LDA gives a neutral Lu vacancy in B2 LuMg (32-atom cell) a DOS within ~0.4 eV of E$_{F}$ of 0.963 states/eV per atom.
LDA predicts that Si$_{2}$CGe (space group R3m, no. 160) has a DOS within ~0.4 eV of E$_{F}$ of 0.183 states/eV per atom.